Computed values

Compound & Case & Functional & Result \\
\hline
the reaction cyclo[CH(CH2CH3)CH2CH2CH2CH2CH2]* → cyclo[C(CH2CH3)CH2CH2CH2CH2CH2]* + H* on Ru(0001) & - & rev-vdW-DF2 & breaking C-H bond distance at the TS 1.62 Å; magnitude of the TS imaginary frequency with the slab atoms held fixed 896 cm-1; net QTAIM charge on the adsorbate in the transition state -0.09 e; ZPE correction to the forward barrier -0.16 eV \\
reaction Mo((CH3)3CN)2(N(CH3)2)2* + O* → Mo((CH3)3CN)2(CH3NCH2)(N(CH3)2)* + OH* on Mo(110) precovered with 9.1 O per nm² & supercell area of 1.75 nm² & rev-vdW-DF2 & breaking C-H bond distance at the TS 1.46 Å; forming H-O bond distance at the TS 1.22 Å; magnitude of the TS imaginary frequency with the slab atoms held fixed 1324 cm-1; net QTAIM charge on the adsorbate in the transition state -1.84 e; ZPE correction to the forward barrier -0.13 eV \\